Computed values

| crystal | space group | system | theory | result |
|---|---|---|---|---|
| Co$_2$RhNi$_3$Mg$_6$ | Immm | biaxial ε$_∥$ = -2%, (001) plane | r²SCAN | maximum distance from Mg to its first-shell neighbors 2.637 Å; ε$_⊥$ (normal to the (001) plane) 1.111 % |
| Mg$_3$ZnO$_4$ | Pmmm | uniaxially strained by -1% along [010] | r²SCAN | maximum distance from Mg to its first-shell neighbors 2.117 Å; average lateral strain 0.281 % |